DFT results

PBE0-D3(BJ) predicts that gaseous CH2CNH has a C-H bond distance of 1.08 Å, a C-C distance of 1.30 Å, a C-N bond distance of 1.22 Å and a N-H bond distance of 1.02 Å.